According to r2SCAN+rVV10, Li₃Ba₂CdBi₄ in P4̄m2, no. 115 has a Bader partial charge averaged over Li sites of 0.86 e, a Bader partial charge averaged over Ba sites of 1.28 e, a Bader partial charge averaged over Cd sites of 0.11 e and a Bader partial charge averaged over Bi sites of -1.31 e.
At the r2SCAN meta-GGA level, BaIn₂Sn₂ in I4/mmm, no. 139 shows a Bader partial charge averaged over Ba sites of 1.30 e, a Bader partial charge averaged over In sites of -0.03 e and a Bader partial charge averaged over Sn sites of -0.62 e.
At the r2SCAN meta-GGA level, TiMnSn in P6₃/mmc, no. 194 shows a Bader partial charge averaged over Ti sites of 1.02 e, a Bader partial charge averaged over Mn sites of 0.00 e and a Bader partial charge averaged over Sn sites of -1.01 e.
According to r2SCAN meta-GGA, BaIrGa₃ in Pm3̄m, no. 221 has a Bader partial charge averaged over Ba sites of 0.99 e, a Bader partial charge averaged over Ir sites of -1.41 e and a Bader partial charge averaged over Ga sites of 0.14 e.
According to r2SCAN+rVV10, Sb2TeSe5 in Cmcm has a Bader partial charge averaged over Sb sites of 1.02 e, a Bader partial charge averaged over Te sites of 0.81 e and a Bader partial charge averaged over Se sites of -0.57 e.
At the r2SCAN+rVV10 level, Cs₃As in P6₃cm, no. 185 shows a Bader partial charge averaged over Cs sites of 0.62 e and a Bader partial charge averaged over As sites of -1.86 e.
At the r2SCAN+rVV10 level, Pb₄O₂SBr₂ in C2/m, no. 12 shows a Bader partial charge averaged over Pb sites of 1.23 e, a Bader partial charge averaged over O sites of -1.24 e, a Bader partial charge averaged over S sites of -1.07 e and a Bader partial charge averaged over Br sites of -0.68 e.
According to r2SCAN meta-GGA, Sr2LaAl9 in R-3m has a Bader partial charge averaged over Sr sites of 1.19 e, a Bader partial charge averaged over La sites of 1.27 e and a Bader partial charge averaged over Al sites of -0.41 e.
At the r2SCAN meta-GGA level, CsLi₆NbO₆ in R3̄m, no. 166 shows a Bader partial charge averaged over Cs sites of 0.74 e, a Bader partial charge averaged over Li sites of 0.88 e, a Bader partial charge averaged over Nb sites of 2.85 e and a Bader partial charge averaged over O sites of -1.48 e.
At the r2SCAN meta-GGA level, MgMnNi₄ in F4̄3m, no. 216 shows a Bader partial charge averaged over Mg sites of 1.61 e, a Bader partial charge averaged over Mn sites of 0.60 e and a Bader partial charge averaged over Ni sites of -0.55 e.
At the r2SCAN meta-GGA level, Ca₈Pd₂Al in C2/m, no. 12 shows a Bader partial charge averaged over Ca sites of 1.15 e, a Bader partial charge averaged over Pd sites of -3.14 e and a Bader partial charge averaged over Al sites of -2.94 e.
At the r2SCAN meta-GGA level, CsEu(SO₄)₂ in P3̄, no. 147 shows a Bader partial charge averaged over Cs sites of 0.93 e, a Bader partial charge averaged over Eu sites of 2.25 e, a Bader partial charge averaged over S sites of 4.10 e and a Bader partial charge averaged over O sites of -1.42 e.
At the r2SCAN+U level, K₂CaNpF₈ in I4̄m2, no. 119 shows a Bader partial charge averaged over K sites of 0.89 e, a Bader partial charge averaged over Ca sites of 1.72 e, a Bader partial charge averaged over Np sites of 2.83 e and a Bader partial charge averaged over F sites of -0.79 e.
According to r2SCAN+rVV10, ZrSe₅ in Cmcm, no. 63 has a Bader partial charge averaged over Zr sites of 1.92 e and a Bader partial charge averaged over Se sites of -0.38 e.
At the r2SCAN+rVV10 level, C₂₄H₁₈N₄ in P1̄, no. 2 shows a Bader partial charge averaged over C sites of 0.12 e, a Bader partial charge averaged over H sites of 0.07 e and a Bader partial charge averaged over N sites of -1.05 e.
According to r2SCAN meta-GGA, NbNiGe in I4/mmm, no. 139 has a Bader partial charge averaged over Nb sites of 1.05 e, a Bader partial charge averaged over Ni sites of -0.27 e and a Bader partial charge averaged over Ge sites of -0.78 e.
According to r2SCAN meta-GGA, Mg₄Ag₃Zn in R3̄m, no. 166 has a Bader partial charge averaged over Mg sites of 1.55 e, a Bader partial charge averaged over Ag sites of -1.62 e and a Bader partial charge averaged over Zn sites of -1.34 e.
According to r2SCAN meta-GGA, KCmS₄ in P4/nbm, no. 125 has a Bader partial charge averaged over K sites of 0.83 e, a mean net atomic charge of curium from Bader analysis of 1.83 e and a Bader partial charge averaged over S sites of -0.66 e.
According to r2SCAN meta-GGA, Ca₃Rh₂As₄ in C2/m, no. 12 has a Bader partial charge averaged over Ca sites of 1.41 e, a Bader partial charge averaged over Rh sites of -0.49 e and a Bader partial charge averaged over As sites of -0.81 e.
At the r2SCAN meta-GGA level, ZrCu2Al5 in I4/mmm shows a Bader partial charge averaged over Zr sites of 0.80 e, a Bader partial charge averaged over Cu sites of -1.72 e and a Bader partial charge averaged over Al sites of 0.53 e.
According to r2SCAN meta-GGA, SrLa₂ZrO₆ in R3, no. 146 has a Bader partial charge averaged over Sr sites of 1.58 e, a Bader partial charge averaged over La sites of 2.12 e, a Bader partial charge averaged over Zr sites of 2.62 e and a Bader partial charge averaged over O sites of -1.41 e.
According to r2SCAN meta-GGA, Hf2CuAs in P21/m has a Bader partial charge averaged over Hf sites of 1.44 e, a Bader partial charge averaged over Cu sites of -1.28 e and a Bader partial charge averaged over As sites of -1.59 e.
According to r2SCAN meta-GGA, MgCu5 in Cmmm has a Bader partial charge averaged over Mg sites of 1.58 e and a Bader partial charge averaged over Cu sites of -0.32 e.
At the r2SCAN+U level, YFePoO₆ in P3̄1c, no. 163 shows a Bader partial charge averaged over Y sites of 2.35 e, a Bader partial charge averaged over Fe sites of 1.94 e, a Bader partial charge averaged over Po sites of 3.02 e and a Bader partial charge averaged over O sites of -1.22 e.